When monoclinic fergusonite lutetium orthoniobate is calculated with r²SCAN, the D_calc is 7.74 g/cc, the decomposition energy (negative if stable) is -105 meV per atom and the cohesive energy (E_coh) is 7.11 eV per atom.
We ran r²SCAN on Hf2CuAl5 (space group P4/mmm) and found that its D_calc is 7.09 g/cc, its decomposition energy (negative if stable) is 27 meV per atom, its cohesive energy (E_coh) is 4.75 eV per atom and its density of states at the Fermi level is 0.27 per eV per atom.
When trisodium niobate (space group C2/m, #12) is calculated with r²SCAN+rVV10, the D_calc is 3.93 g/cc, the decomposition energy (negative if stable) is -113 meV per atom and the cohesive energy (E_coh) is 5.17 eV per atom. Experimentally, it has a density of 3.84 g/cm³ (monoclinic).
We ran r²SCAN+U on lithium hexafluoromolybdate(IV) (space group P21/c, #14) and found that its D_calc is 3.73 g/cc.
When Li5NCl2 (space group P-3m1, #164) is calculated with r²SCAN, the D_calc is 1.81 g/cc and the decomposition energy (negative if stable) is 11 meV per atom.
When LiSn3Se4 (space group Pm-3m, #221) is calculated with r²SCAN+rVV10, the D_calc is 5.75 g/cc, the decomposition energy (negative if stable) is 34 meV per atom, the cohesive energy (E_coh) is 3.47 eV per atom and the density of states at the Fermi level is 0.27 per eV per atom.
When CsBaAs (space group F-43m) is calculated with r²SCAN+rVV10, the D_calc is 4.37 g/cc, the decomposition energy (negative if stable) is 185 meV per atom and the cohesive energy (E_coh) is 2.86 eV per atom.
We ran r²SCAN on AgGe2SbTe4 (space group R3m, #160) and found that its D_calc is 6.58 g/cc and its cohesive energy (E_coh) is 2.83 eV per atom.
When LiRhH2 (space group R-3m, #166) is calculated with r²SCAN, the D_calc is 5.74 g/cc, the decomposition energy (negative if stable) is 81 meV per atom, the cohesive energy (E_coh) is 3.24 eV per atom and the density of states at the Fermi level is 0.25 per eV per atom.
When Mg3Pd2AgIn3 (space group P-62m) is calculated with GGA-PBE, the D_calc is 6.91 g/cc, the decomposition energy (negative if stable) is 30 meV per atom, the cohesive energy (E_coh) is 2.74 eV per atom and the density of states at the Fermi level is 0.35 per eV per atom.
We ran r²SCAN+rVV10 on K2LaClF4 (space group P4/mmm) and found that its D_calc is 3.54 g/cc, its decomposition energy (negative if stable) is 18 meV per atom and its cohesive energy (E_coh) is 4.97 eV per atom.
When LiThCu4 (space group F-43m) is calculated with GGA-PBE, the D_calc is 8.54 g/cc, the decomposition energy (negative if stable) is -7 meV per atom, the cohesive energy (E_coh) is 3.81 eV per atom and the density of states at the Fermi level is 0.60 per eV per atom.
When ordered Ga0.5Al0.5Sb (space group P-4m2, #115) is calculated with r²SCAN, the D_calc is 4.84 g/cc, the decomposition energy (negative if stable) is 3 meV per atom and the cohesive energy (E_coh) is 3.12 eV per atom.
We ran r²SCAN on KSrBiO3 (space group P-3, #147) and found that its D_calc is 5.50 g/cc, its decomposition energy (negative if stable) is -7 meV per atom and its cohesive energy (E_coh) is 4.24 eV per atom.
We ran r²SCAN on WC-type tantalum monoarsenide and found that its D_calc is 12.23 g/cc and its density of states at the Fermi level is 0.14 per eV per atom.
When KAg5Se (space group P4/nmm, #129) is calculated with r²SCAN+rVV10, the D_calc is 7.68 g/cc, the decomposition energy (negative if stable) is 45 meV per atom, the cohesive energy (E_coh) is 3.08 eV per atom and the density of states at the Fermi level is 0.14 per eV per atom.
When GeP4Br4 (space group F-43m, #216) is calculated with r²SCAN, the D_calc is 2.43 g/cc, the decomposition energy (negative if stable) is 81 meV per atom and the cohesive energy (E_coh) is 2.84 eV per atom.
When MgZnSi2O6 orthopyroxene is calculated with r²SCAN+rVV10, the D_calc is 3.79 g/cc, the decomposition energy (negative if stable) is -1 meV per atom and the cohesive energy (E_coh) is 5.84 eV per atom.
When AcNi2Bi2 (space group P4/nmm, #129) is calculated with r²SCAN, the D_calc is 11.02 g/cc, the decomposition energy (negative if stable) is 103 meV per atom, the cohesive energy (E_coh) is 3.89 eV per atom and the density of states at the Fermi level is 0.44 per eV per atom.
When barium selenite (space group Pnma, #62) (treated as non-magnetic) is calculated with r²SCAN, the D_calc is 4.96 g/cc and the cohesive energy (E_coh) is 4.66 eV per atom.
When NbRu3C (space group Pm-3m) is calculated with r²SCAN, the D_calc is 10.36 g/cc, the cohesive energy (E_coh) is 6.64 eV per atom and the density of states at the Fermi level is 0.701 per eV per atom.
We ran r²SCAN on MoZnGa4 (space group I4/mmm) and found that its D_calc is 6.74 g/cc, its decomposition energy (negative if stable) is 53 meV per atom, its cohesive energy (E_coh) is 3.17 eV per atom and its density of states at the Fermi level is 0.38 per eV per atom.
When Mo3Tc2 (space group R-3m, #166) is calculated with r²SCAN+rVV10, the D_calc is 10.70 g/cc, the cohesive energy (E_coh) is 6.20 eV per atom and the density of states at the Fermi level is 0.931 per eV per atom.
When Li2CuAl (space group P42/mmc, #131) is calculated with r²SCAN+rVV10, the D_calc is 3.19 g/cc, the cohesive energy (E_coh) is 2.88 eV per atom and the density of states at the Fermi level is 0.307 per eV per atom.